First-principles data

Calculations on Te4Ti5Zr (Cmmm) with r2SCAN+D3(BJ)-ATM yield a volume of 22 Å³ per atom.

Calculations on Rb2PdF5 (P4/mmm) (at 7.5 GPa) with r2SCAN (remark: without LO-TO splitting) yield a highest zone-center phonon frequency of 590 cm⁻¹.

Calculations on CoErZn (Imma) with HSE06 yield a density of states within about 0.2 eV of the Fermi level of 0.357 states/eV per atom, a spin polarisation near the Fermi level of 35.22 % and a largest spin moment on one atom of 2.965 μB.

Calculations on LiPtTi4 (P4/mmm) (-2.4% biaxial strain parallel to (110)) with SCAN+rVV10 yield a density of states within about 0.2 eV of the Fermi level of 0.541 states/eV per atom.

With PBEsol+D3(BJ), we obtain for BeCu2SnTe4 (I-4) (uniaxial [100] strain of -2.4%) a volume of 25 Å³ per atom.

Calculations on Cu4K2LiNaSe4 (C2/m) with rVV10 (remark: doubtful: the gap is so narrow that the bands may be crossed or inverted) yield a calculated band gap of 0.1 eV.

With LDA, we obtain for Ga4AlAs2Bi3 (Imm2) a density of states within about 0.2 eV of the Fermi level of 0.034 states/eV per atom.

With LDA, we obtain for AgIn3La (I4mm) a density of states within about 0.2 eV of the Fermi level of 0.308 states/eV per atom.